Computed values

| Formula | Space group | Method | Formation energy referenced to the P212121 phases of SiO2 and GeO2 [meV per atom] |
|---|---|---|---|
| SiGeO4 | C222_1 | HSE06 hybrid DFT | 10.45 |